DFT results

When [VO(H2O)5]²⁺ dissolved in water (octahedral, doublet) is calculated with B3LYP-D4/C-PCM with no outer waters, the highest harmonic wavenumber is 3833 cm-1.
When aqueous [Zn(C2H7NO)(OH)(H2O)]⁺ (distorted tetrahedral, singlet, ligand bound by 1 alcohol OH and 1 amine N, protonated at coordinated alcohol O; ligand, in any protonation state: ethanolamine) is calculated with B3LYP-D4/C-PCM with no outer waters, the highest harmonic wavenumber is 3811 cm-1.
When aqueous [Ce(SO4)2(OH)(H2O)5]²⁻ (dodecahedral, doublet, ligand bound by 2 sulfuryl O; ligand, in any protonation state: sulfate) is calculated with B3LYP-D4/C-PCM with no outer waters, the highest harmonic wavenumber is 3815 cm-1.
When [Co(C6H5O7)(H2O)3] dissolved in water (octahedral, singlet, ligand bound by 1 alcohol O and 2 carboxyl O, protonated at carboxyl O; ligand, in any protonation state: citrate) is calculated with B3LYP-D4/C-PCM with no outer waters, the highest harmonic wavenumber is 3796 cm-1.
When [VO2Cl(H2O)3] dissolved in water (distorted octahedral, singlet) is calculated with B3LYP-D4/C-PCM with no outer waters, the highest harmonic wavenumber is 3834 cm-1.
We ran B3LYP-D4/C-PCM with no outer waters on [Co(NH3)(H2O)5]²⁺ dissolved in water (octahedral, quartet) and found that its highest harmonic wavenumber is 3829 cm-1.
We ran B3LYP-D4/C-PCM with no outer waters on aqueous [Si(C4H4O6)(OH)3]⁻ (trigonal bipyramidal, singlet, ligand bound by 1 alcohol O and 1 carboxyl O, protonated at alcohol O and carboxyl O; ligand, in any protonation state: L-tartrate) and found that its highest harmonic wavenumber is 3834 cm-1.
We ran B3LYP-D4/C-PCM with no outer waters on [Ru(NO3)3(H2O)3] dissolved in water (octahedral, doublet, ligand bound by 3 O; ligand, in any protonation state: nitrate) and found that its highest harmonic wavenumber is 3778 cm-1.
When [Cr(C2H4NO2)(H2O)4]²⁺ dissolved in water (octahedral, quartet, ligand bound by 1 amine N and 1 carboxyl O; ligand, in any protonation state: glycinate) is calculated with B3LYP-D4/C-PCM with no outer waters, the highest harmonic wavenumber is 3795 cm-1.
We ran B3LYP-D4/C-PCM with no outer waters on [AlCl2(OH)(H2O)3] dissolved in water (octahedral, singlet) and found that its highest harmonic wavenumber is 3847 cm-1.
When aqueous [Ir(OH)3(H2O)3]⁺ (octahedral, doublet) is calculated with B3LYP-D4/C-PCM with no outer waters, the highest harmonic wavenumber is 3769 cm-1.
When CH4O3S in water (singlet, protonated at sulfuryl O; ligand, in any protonation state: methanesulfonate) is calculated with B3LYP-D4/C-PCM with no outer waters, the highest harmonic wavenumber is 3669 cm-1.